Within r²SCAN, monoclinic HfO2 (P21/c) with La on 6.25% of its metal sites, 1.56% of its O sites vacant as charge compensation and an extra 1.56% vacant without it (cell and ions relaxed to zero stress, single Hf30La2O62 SQS cell) (remark: not checked against measurements) is found to have an energy relative to the polar o-phase (Pca2_1) of -33.1 meV per formula unit.
the polar Pca2₁ phase of Hf0.5Zr0.5O2 with 3.12 cat.% Ca and 3.12 cat.% W (unstressed, one Hf15Zr15CaWO64 special quasi-random structure, single-domain, long axis labelled 1, positive 3 along the polarization relative to the fluorite parent phase) was studied in GGA-PBEsol (remark: not checked against measurements), where its piezoelectric strain coefficient d33 equals -2.2 pm/V, its piezoelectric strain coefficient d31 equals -3.9 pm/V, its piezoelectric strain coefficient d32 equals -2.2 pm/V, its piezoelectric strain coefficient d15 equals -3.4 pm/V, its piezoelectric strain coefficient d24 equals 8.6 pm/V and its d33,f (clamped film, along c) equals -4.14 pm/V.
An In atom (bonded to 6 O; 2.89 Å from the defect) at interstitial H (charge -1; as a hydroxyl; nearest metals In at 2.6 Å, In at 2.6 Å, In at 2.8 Å, In at 2.9 Å and Zn at 2.9 Å) in amorphous indium gallium zinc oxide with an atomic ratio of In:Ga:Zn = 10:1:1 was studied in r²SCAN (remark: such values missed their lab check, which had only other elements; a learned potential made the glass; metals trap two of the electrons, and in HSE06 such forms are almost never as stable as charge +1; includes a lasting rearrangement of the glass), where its ¹¹⁵In quadrupolar coupling constant C_Q equals 308 MHz and its asymmetry parameter of the nuclear quadrupole interaction equals 0.55.
gaseous Sn(OH)(iPr-amd) (name: (N,N'-diisopropylacetamidinato)(hydroxo)tin) was studied in binary-encounter-Bethe (BEB) theory on G0W0 levels//ωB97X-D3(BJ) (remark: not checked against measurements), where its energy of the electron-impact ionisation cross-section maximum equals 73 eV.
Within r2SCAN+rVV10//rev-vdW-DF2, bond cleavage in CH3CH2OH* yielding CH3CH2O* and H* on the (111) facet of Rh after preadsorption of 1.9 C5H4Et per nm² (cell cross-section 1.57 nm^2) (remark: the same calculation in rev-vdW-DF2 missed its lab check on clean surfaces' barriers; the slab's lower magnetic state isn't used) is found to have an energy barrier for the surface reaction from the adsorbed initial state of 0.58 eV and an E_a of the reverse step, with the products adsorbed apart as the reference of 0.88 eV.
A Mg-for-Ga substitution (Mg_Ga) in monoclinic gallium oxide (charge -1, at a 6-fold site of Ga, Cs symmetry, atom: the defect's Mg, with 6 O as neighbours) was studied in HSE06 at r2SCAN's lattice, where its highest local vibrational mode (LVM) frequency with only this atom allowed to move equals 390 1/cm.
gallium on the aluminum site near the Al2O3/GaN(0001) interface (2.2 Å into the amorphous Al2O3 from interface 1, the Ga face, (0001), of GaN against Al2O3, at a site bonded to 5 O, Fermi level at the VBM of GaN, against α-Ga and fcc Al) was studied in r²SCAN (remark: one site in one model; includes a wider rearrangement of the stack; not checked against measurements), where its ΔH_f (q = 0) equals 2.67 eV.
Within G0W0@ωB97X-D3(BJ)//ωB97X-D3(BJ), gaseous Ga(hfac) (name: (hexafluoroacetylacetonato)gallium) (remark: not checked against measurements) is found to have an IE of occupied level 2, numbered from the top with degenerate levels merged of 10.2 eV, an IE of occupied level 3, numbered from the top with degenerate levels merged of 11.2 eV, an IE of occupied level 4, numbered from the top with degenerate levels merged of 12.9 eV, an IE of occupied level 5, numbered from the top with degenerate levels merged of 14.1 eV, an IE of occupied level 6, numbered from the top with degenerate levels merged of 15.1 eV and an IE of occupied level 7, numbered from the top with degenerate levels merged of 15.4 eV.